First-principles data

Calculations on tetragonal Hg2Cd3S5 (space group I-4m2, tetragonal) with PBEsol (remark: without LO-TO splitting) yield a top optical phonon of 284 cm-1.